Simulation summary

| Formula | Symmetry | System | Theory | Mean atomic volume [Å3/atom] |
|---|---|---|---|---|
| Ge$_{2}$BiSbTe$_{5}$ | R3m, #160 | +0.8% biaxial strain in the (0001) plane | rev-vdW-DF2 | 31.5 |
| BAlAsSb | Pm, #6 | - | PBE | 21.3 |